Computed values

Ru4WTa5 (P4/mmm, no. 123), (110)-oriented surface, slab thickness = 4.5 Å / DFT (PBEsol) / average DOS within approximately ±0.2 eV of the Fermi level 0.875 states/eV per atom